First-principles data

hafnium oxide (HfO2) (Pca2_1), substitutional N impurity at the O site neighboring a substitutional Ta impurity at the Hf site, lowest-energy configuration for each charge state by DD-r2SCAN (remark: its two charges lie on unlike sites or axes; not checked against measurements) -> transition level above valence band (+1/0) 2.12 eV, pressure coefficient of the transition level's height above the valence band (+1/0) 2 meV/GPa, pressure coefficient of the transition level's depth below the conduction band (+1/0) 9 meV/GPa
Si-I, S substitutional neighboring a Te substitutional, lowest-energy configuration for each charge state by HSE -> transition level above valence band (+2/+1) 0.80 eV, pressure coefficient of the transition level's height above the valence band (+2/+1) -9 meV/GPa, pressure coefficient of the transition level's depth below the conduction band (+2/+1) -9 meV/GPa
α-Al2O3 (R-3c), substitutional F impurity at the O site neighboring a vacant O site, μ_tot(q = +3) = 0 μB, μ_tot(q = +2) = 1 μB, q = +2 in a metastable atomic configuration by r²SCAN (remark: the pair isn't bound at some charges; this method missed its lab check) -> transition level above valence band (+3/+2) 2.83 eV, transition level below conduction band (+3/+2) 4.32 eV
HfZrO4 (Pc), La on Zr's site, net spin 2 μB at charge +1 and 1 μB at charge 0 by HSE (remark: the same atoms are lower as another defect; the host itself traps this carrier about as well) -> transition level above valence band (+1/0) 0.54 eV, transition level below conduction band (+1/0) 5.08 eV
4H-SiC (P6_3mc), substitutional B impurity at the Si site neighboring C on the Si site, lowest-energy configuration for each charge state by HSE (remark: not checked against measurements) -> transition level above valence band (+1/0) 0.39 eV, pressure coefficient of the transition level's height above the valence band (+1/0) -3 meV/GPa, pressure coefficient of the transition level's depth below the conduction band (+1/0) 6 meV/GPa
low quartz (SiO2), substitutional Hf impurity at the Si site neighboring a F interstitial defect, μ_tot(q = +1) = 0 μB, μ_tot(q = 0) = 1 μB, q = 0 in a metastable atomic configuration by HSE (remark: it has rearranged away from the named sites; the same atoms are lower as another defect) -> transition level above valence band (+1/0) 0.87 eV, transition level below conduction band (+1/0) 6.95 eV